Computed values

DFT-PBEsol run on tetragonal KMo2Rb5Se8 (space group P-42m, #111) finished: volume = 33.5 Å³ per atom
DFT (LDA) run on α-tungsten trioxide (space group P4/nmm, #129), Rh-for-W substitution, 1/8 substitution (remark: doubtful: the cell isn't fully relaxed) finished: net spin moment of the cell = 1.668 μB, largest spin moment on one atom = 0.588 μB
DFT-PBEsol run on hexagonal CaCdHP (space group P6_3mc, #186) finished: computed band gap = 1.01 eV
r²SCAN+D3(BJ) run on monoclinic Hf3Se6Te2Ti (space group P2/m, #10), I-for-Se substitution (next to 3 Hf), 1/24 substitution finished: substitution energy = 0.43 eV
DFT-r2SCAN run on AlTiTaO6 (space group P42nm), (100) surface, 6.9 Å film finished: electron affinity = 5.32 eV
MS1 run on orthorhombic AuCaGaIn (110) (space group Cmc2_1, #36), film thickness 12.5 Å finished: work function = 2.95 eV
r²SCAN+rVV10 run on trigonal Ga2Mn2Se5 (space group P-3m1, #164), 2D sheet, 1-layer slab (remark: not the ground state) finished: cleavage energy = 0.26 J/m²
optPBE-vdW run on triclinic Se5Sn5Te (space group P-1, #2), As-for-Se substitution (site 1 of 3), 1/15 substitution (remark: doubtful: the cells may differ in a second way, such as a distortion that only some of them made, so their differences needn't come from the stated change) finished: density of states within about 0.4 eV of the Fermi level = 0.344 states/eV per atom
vdW-DF-C09 run on rhombohedral P3SSe4Y8 (space group R-3m, #166), neutral vacant Y site (next to 2 P, 1 S and 3 Se), supercell size: 32 atoms finished: density of states within about 0.4 eV of the Fermi level = 0.321 states/eV per atom
DFT (LDA) run on S2SnTe2Zr, 2D sheet finished: density of states within about 0.4 eV of the Fermi level = 0.284 states/eV per atom
DFT-PBEsol run on triclinic HfN3Zn3Zr17 (space group P1, #1) finished: density of states within about 0.4 eV of the Fermi level = 0.854 states/eV per atom
r²SCAN+SOC run on hexagonal Ga2Hf6Pd (10-10) (space group P-62m, #189), film thickness 13.5 Å (remark: doubtful: it includes the strain energy of another functional's geometry) finished: surface energy = 2.11 J/m²
DFT-r2SCAN run on Cs2SiH6 (space group P-3m1), (11-20) surface, 8.6 Å film finished: computed band gap = 2.24 eV
SevenNet-0 (machine-learned potential) run on Au5CuNi3 (space group Fmm2) (remark: doubtful: it relaxed to a cell whose proportions differ from the given one's by over 8%) finished: transverse speed of sound in a polycrystal = 1.169 km/s, elastic Debye temperature = 160.1 K
r²SCAN+SOC run on Ti5NbRu6 (space group Immm), (001) surface, 19.5 Å film finished: computed band gap = 0.00 eV
DFT-HSE06 run on InAl5P3Sb3 (space group P3m1) finished: computed widest gap near the Fermi level = 0.315 eV, computed gap between filled and empty levels = 0.315 eV